We ran ωB97X-D3(BJ) on gaseous InMeF(dmp) (name: (3-dimethylaminopropyl)fluoro(methyl)indium) and found that its maximum C–In–F valence angle is 110 degrees, its narrowest C–In–N angle is 84 degrees, its maximum C–In–N valence angle is 107 degrees and its angle subtended at In by F and N is 91 degrees.